DFT results

With r²SCAN+rVV10, we obtain for Mg3MnTe4 (Pm, No. 6) a calculated density of 4.00 g/cm^3 and a cohesive energy per atom of 3.23 eV atom⁻¹. With r²SCAN, we obtain for BaPtSn2Bi (I4mm, No. 107) a calculated density of 9.05 g/cm^3, an energy relative to the most stable decomposition products of 47 meV per atom, a cohesive energy per atom of 3.99 eV atom⁻¹ and a total DOS at the Fermi energy of 0.21 per eV per atom. Calculations on LaNi2Zn (R-3m, No. 166) with r²SCAN yield a calculated density of 8.25 g/cm^3, a cohesive energy per atom of 3.99 eV atom⁻¹ and a total DOS at the Fermi energy of 0.51 per eV per atom. With PBE, we obtain for LiAcTe2 (Fm-3m, No. 225) a calculated density of 6.54 g/cm^3, an energy relative to the most stable decomposition products of 186 meV per atom and a cohesive energy per atom of 3.75 eV atom⁻¹. With r²SCAN+rVV10, we obtain for LiV2F7 (P-1, No. 2) a calculated density of 3.82 g/cm^3, an energy relative to the most stable decomposition products of 61 meV per atom and a cohesive energy per atom of 5.00 eV atom⁻¹. Calculations on Pt2Te3 (R-3m, No. 166) with optB86b-vdW yield a calculated density of 10.63 g/cm^3, an energy relative to the most stable decomposition products of -1 meV per atom and a total DOS at the Fermi energy of 0.29 per eV per atom. Calculations on Na2ZnAu2Te3 (P63mc, No. 186) with r²SCAN yield a calculated density of 6.74 g/cm^3, a cohesive energy per atom of 2.72 eV atom⁻¹ and a total DOS at the Fermi energy of 0.03 per eV per atom. Calculations on AgTiF6 (P-1, No. 2) with r²SCAN yield a calculated density of 4.04 g/cm^3, an energy relative to the most stable decomposition products of -6 meV per atom and a cohesive energy per atom of 4.37 eV atom⁻¹. With r²SCAN, we obtain for TmCuAl (Cmcm, No. 63) a calculated density of 8.14 g/cm^3, an energy relative to the most stable decomposition products of 75 meV per atom and a total DOS at the Fermi energy of 0.57 per eV per atom. Calculations on Hf3Te2S2Br4 (P2/m, No. 10) with r²SCAN yield a calculated density of 5.75 g/cm^3, an energy relative to the most stable decomposition products of 22 meV per atom and a cohesive energy per atom of 4.64 eV atom⁻¹. Calculations on FeICl2 (C2, No. 5) with PBE yield a calculated density of 2.50 g/cm^3, an energy relative to the most stable decomposition products of -28 meV per atom and a cohesive energy per atom of 2.87 eV atom⁻¹. With r²SCAN, we obtain for Na5RhSb2 (Ibam) a calculated density of 4.02 g/cm^3, an energy relative to the most stable decomposition products of 197 meV per atom, a cohesive energy per atom of 2.32 eV atom⁻¹ and a total DOS at the Fermi energy of 0.46 per eV per atom. With PBE, we obtain for Na2LuIO6 (P21/c) a calculated density of 5.79 g/cm^3, an energy relative to the most stable decomposition products of -28 meV per atom and a cohesive energy per atom of 4.26 eV atom⁻¹. With r²SCAN+rVV10, we obtain for NaCu2VSe4 (P1) a calculated density of 4.57 g/cm^3, an energy relative to the most stable decomposition products of 21 meV per atom and a cohesive energy per atom of 3.84 eV atom⁻¹. Calculations on PrYFe4 (F-43m, No. 216) with r²SCAN yield a calculated density of 7.31 g/cm^3, an energy relative to the most stable decomposition products of 148 meV per atom and a total DOS at the Fermi energy of 0.78 per eV per atom. Calculations on CeOs2Si2 (I4/mmm, No. 139) with PBE yield a calculated density of 11.12 g/cm^3, a cohesive energy per atom of 6.76 eV atom⁻¹ and a total DOS at the Fermi energy of 1.06 per eV per atom. With PBE, we obtain for Ru2TaSi (I4/mmm, No. 139) a calculated density of 11.81 g/cm^3, an energy relative to the most stable decomposition products of -4 meV per atom, a cohesive energy per atom of 7.05 eV atom⁻¹ and a total DOS at the Fermi energy of 0.40 per eV per atom. Calculations on BiUTaO6 (Pc, No. 7) with r²SCAN yield a calculated density of 9.84 g/cm^3, an energy relative to the most stable decomposition products of 77 meV per atom and a cohesive energy per atom of 6.42 eV atom⁻¹. Calculations on cubic perovskite strontium ferrate(IV) with r²SCAN+U yield a calculated density of 5.57 g/cm^3, an energy relative to the most stable decomposition products of -21 meV per atom and a total DOS at the Fermi energy of 0.11 per eV per atom. Experiment gives SrFeO3 (Pm-3m) a density of 5.488 g/cm³ (perovskite, from unit-cell volume). Calculations on Mo3O6(PO4)2 (C2) with r²SCAN+U yield a calculated density of 3.46 g/cm^3 and an energy relative to the most stable decomposition products of 42 meV per atom. Calculations on Pb2V3O9 (P1, No. 1) with r²SCAN+U yield a calculated density of 6.19 g/cm^3 and an energy relative to the most stable decomposition products of 0 meV per atom. With r²SCAN, we obtain for Co2PdBe2 (I4/mmm) a calculated density of 7.89 g/cm^3, an energy relative to the most stable decomposition products of 35 meV per atom, a cohesive energy per atom of 4.51 eV atom⁻¹ and a total DOS at the Fermi energy of 0.57 per eV per atom. Calculations on Ba2PdWO6 (Fm-3m, No. 225) with r²SCAN yield a calculated density of 7.78 g/cm^3, an energy relative to the most stable decomposition products of 64 meV per atom and a cohesive energy per atom of 5.73 eV atom⁻¹. Calculations on Th2Ta2Fe15 (R-3m, No. 166) with r²SCAN yield a calculated density of 9.92 g/cm^3, an energy relative to the most stable decomposition products of 50 meV per atom, a cohesive energy per atom of 5.12 eV atom⁻¹ and a total DOS at the Fermi energy of 0.79 per eV per atom.